one-shot HSE06 on r²SCAN+rVV10 orbitals and geometries run on Pca2_1 HfO2 (011) slab in vacuum (4 cation layers), Ps along c, 1 × (F⁻ adsorbed on the + face, F replacing O on the − face) per cell of area 37 Å² (remark: not checked against measurements; the k-mesh can miss a band edge) finished: bulk-based EA of the positively polarized surface = 3.12 eV, electron affinity of the P− face measured from the bulk EC = 1.23 eV